DFT results

Crystal; System; Theory; Remark; Result
Pca2₁ Hf0.5Zr0.5O2 with Al on 6.25% and Ta on 6.25% of the cation sites; (001)-oriented film at -2% epitaxial strain, biaxial, one Hf14Zr14Al2Ta2O64 special quasirandom structure, uniform switching through the Pbcm phase, oxygen ions passing through the cation planes; DFT (r2SCAN); "the same calculation in r2SCAN+rVV10 missed its lab check; real films switch at far lower fields"; "forward intrinsic coercive field (maximum-slope estimate from the switching path) 14.9 MV/cm; intrinsic coercive field from max. dE/dP along the path, backward switching 15.2 MV/cm"
cubic BN (F-43m) with Ge on 3.12% of the B sites (2.7×10²¹ cm⁻³); periodic array of neutral dopants, at the undoped r2SCAN lattice, no spin-orbit coupling; TASK on r2SCAN geometries; the same calculation in HSE06 missed its lab check; "Fermi level with the valence band maximum set to zero 6.030 eV; optical m* for n-type carriers 0.426 m0; ωp (unscreened) 2.93 eV"
α-cristobalite SiO2(101) with 4.9 single silanols per nm²; band of the symmetric C-H stretch of CH3 bonded to C (one mode per cell) at the reacting site after the step O-SiMe3* + ZnEt2 → O-ZnEt* + SiMe3Et (earlier: SiMe3(NMe2) binds at O-H and loses NMe2 as HNMe2), 1.6 nm² cell; rev-vdW-DF2; the product may have lower forms; average length of the stretching bonds 1.103 angstrom
AlEt3 adsorbed on bare β-Si3N4(0001); non-dissociative adsorption, θ = 0.67 nm⁻²; r2SCAN+rVV10; "the surface is metastable, as it has a lower form; at best metastable, as a reacted form is lower in r2SCAN+rVV10"; "Bader net charge on the adsorbed molecule or its fragments 0.15 e; vacuum level shift ΔE_vac due to adsorption -1.10 eV"